[r²SCAN] GaMgS2Cl (P-3m1): shear modulus = 15 GPa, Young's modulus = 37 GPa
[r²SCAN] NbZr2N3 (I4/mmm): shear modulus = 144 GPa, Young's modulus = 368 GPa